Computed values

With DFT (PBEsol), we obtain for La3Ru7 (Pnma, orthorhombic) an atomic volume of 18.3 Å^3/atom.

With DFT (r2SCAN), we obtain for GeInNi (P2_1/m, monoclinic) an atomic volume of 17.6 Å^3/atom.